With DFT (PBE), we obtain for cubic iron nickel boride Fe3Ni20B6 [No. 225] a heat of formation of -0.23 eV per atom. With DFT (PBEsol), we obtain for monoclinic scandium aluminum nitride Sc3AlN4 [No. 13] a heat of formation of -1.84 eV per atom. With DFT (LDA), we obtain for monoclinic Hf2TiSnS4Se4 [No. 8] (remark: doubtful: it includes the strain energy of another functional's geometry) a heat of formation of -1.13 eV per atom. With DFT (PBEsol), we obtain for ZrSi2-type hafnium disilicide a heat of formation of -0.66 eV per atom.